Calculated properties

Calculations on an H atom (neighbours Zn at 1.60 Å (which has 3 O), Zn at 1.92 Å (3 O); nearest O at 2.51 and 2.68 Å) at an O vacancy with one H 2.2 Å away (charge -1; as H on metal; the missing O was bonded to 1 Ga and 3 Zn; the metals nearest to the vacant site are Ga at 1.5 Å, Zn at 1.7 Å, Zn at 1.8 Å, Zn at 2.0 Å and Ga at 3.3 Å) in amorphous Ga-Zn-O with Ga:Zn = 1:1 with LAK on r2SCAN geometries (remark: such values missed their lab check, which had only other elements; a learned potential made the glass; metals trap two of the electrons) yield a ²H C_Q of 0.051 MHz and an electric-field-gradient (EFG) asymmetry η of 0.49.

Calculations on an H atom (neighbours In at 1.77 Å (which has 5 O), In at 1.89 Å (5 O); nearest O at 2.64 and 2.66 Å) at interstitial H (charge -1; as H on metal; nearest metals In at 1.8 Å, In at 1.9 Å, In at 3.0 Å, In at 3.5 Å and Zn at 3.6 Å) in amorphous In-Zn oxide (In:Zn = 5:1) with HSE06 on r2SCAN geometries (remark: such values missed their lab check, which had only other elements; a learned potential made the glass; usually not the lowest form at this charge) yield a ²H C_Q of 0.088 MHz and an electric-field-gradient (EFG) asymmetry η of 0.10.